Simulation summary

| crystal | case | functional | nearest-neighbour Cl_ads–Ni_surf distance [Å] | length of the Cl–H bond in the adsorbed state [Å] |
|---|---|---|---|---|
| HCl on SiCl-precovered (3.8 nm⁻²) Ni-terminated δ-Ni2Si(100), b<a<c | slab cell with a surface area of 1.05 nm² | rev-vdW-DF2 | 2.33 | 1.32 |